tetragonal Ge1 Ir2 La1 Si1 (100) surface (space group I4mm, #107), 12.4 Å film by vdW-DF3-opt2 (remark: doubtful: it includes the strain energy of another functional's geometry) → specific surface energy 1.8 J m-2
δ-manganese(II) orthogermanate (010) surface, 4.6 Å film by HSE06 (remark: not the ground state) → specific surface energy 1.1 J m-2
orthorhombic As4 La5 P1 (010) surface (space group Immm, #71), 12.2 Å film by rev-vdW-DF2 (remark: doubtful: it includes the strain energy of another functional's geometry) → specific surface energy 0.8 J m-2
orthorhombic In2 Mg1 Ru1 (010) surface (space group Cmcm, #63), 10.5 Å film by HSE12s (remark: doubtful: it includes the strain energy of another functional's geometry) → specific surface energy 0.7 J m-2